Computed values

| compound | symmetry | functional | result |
|---|---|---|---|
| lanthanum orthoborate | P-1 | r²SCAN | average Bader volume of La 18.2 Å^3; average Bader volume of B 1.6 Å^3; average Bader volume of O 15.2 Å^3 |
| MgPdPt4 | P21/m | r²SCAN | average Bader volume of Mg 5.0 Å^3; average Bader volume of Pd 16.2 Å^3; average Bader volume of Pt 17.6 Å^3 |
| Sr8Ag2P | C2/m | r2SCAN+rVV10 | average Bader volume of Sr 41.6 Å^3; average Bader volume of Ag 51.9 Å^3; average Bader volume of P 44.7 Å^3 |
| Ca2TiMoO6 | P2_1/c | r2SCAN+U | average Bader volume of Ca 11.4 Å^3; average Bader volume of Ti 6.8 Å^3; average Bader volume of Mo 10.3 Å^3; average Bader volume of O 12.7 Å^3 |